Calculated properties

hybrid DFT (HSE06) predicts that RbAlP (C2/m) has a mean distance from P to its 3 nearest neighbours of 2.449 Å.